PBEsol gives Zn2CaPCl3 (space group Pm, no. 6) a V/N of 24.1 Å^3/atom. r2SCAN predicts that Zn4S3Se (space group P-4m2) (at 16 GPa) has a V/N of 17.4 Å^3/atom. r2SCAN+rVV10 predicts that Ga2CrO4 (space group P-3m1, no. 164) has a V/N of 11.3 Å^3/atom. optPBE-vdW predicts that Pd2YLa (space group P4/mmm, no. 123) has a V/N of 23.5 Å^3/atom.